Calculated properties

With HSE06 with spin–orbit coupling, we obtain for the Al0.625In0.375P/Al0.9375In0.0625As heterojunction, strained to GaAs (110) a band offset CBM(In0.0625Al0.9375As) − CBM(In0.375Al0.625P) of 0.0303 eV, a band offset VBM(In0.375Al0.625P) − VBM(In0.0625Al0.9375As) of -0.325 eV, a computed band gap E_g of Al0.625In0.375P of 2.19 eV and a computed band gap E_g of Al0.9375In0.0625As of 1.90 eV.
Calculations on MoSe2 on Bi2Se3 with r2SCAN+rVV10 with HSE06 band edges (remark: this method failed a lab check: barrier for holes) yield a band offset VBM(Bi2Se3) − VBM(MoSe2) of -0.665 eV.
Calculations on I4/mmm MoSi2(001) on F-43m YNiSb(100) with r2SCAN+rVV10 (remark: this method failed a lab check: work of separation) yield a W_sep of 2.61 J m⁻².
Calculations on P63/mmc Hf(10-10) on P42/mnm MgTa2O6(101) with r2SCAN+rVV10 (remark: this method failed a lab check: work of separation) yield a W_sep of 2.00 J m⁻².
Calculations on P-3m1 SrMg2Bi2(0001) on P42/mnm SnO2(101), fit 3 with r2SCAN+rVV10 yield a W_sep of 1.47 J m⁻², a shortest interatomic distance across the interface of 1.92 Å and an interface dipole Δ of -1.85 eV.
With r2SCAN+rVV10 with HSE06 band edges, we obtain for Al2O3 (01-12) [R-3c] on a Na2S (111) [Fm-3m] substrate, lattice match 2 a band offset VBM(Al2O3) − VBM(Na2S) of -1.98 eV and a band offset CBM(Al2O3) − CBM(Na2S) of 2.63 eV.
Calculations on PbTiO3 (100) [Pm-3m] on top of Cu2ZnSnS4 (100) [I-4] with r2SCAN+rVV10 yield a shortest interatomic distance across the interface of 2.68 Å.
Calculations on Ir (100) [Fm-3m]/SrBi2Ta2O9 (100) [Cmc21] with r2SCAN+rVV10 with HSE06 band edges (remark: this method failed a lab check: a barrier's change between two metals on one substrate) yield an electron injection barrier of 0.922 eV and a hole injection barrier of 2.81 eV.